Calculated properties

## Ti$_{5}$Ru$_{4}$Al (P4/mmm, No. 123), neutral Al vacancy, 40-atom supercell
r²SCAN results
mean density of states in a window of roughly ±0.4 eV centred on E$_{F}$: 0.415 states/eV per atom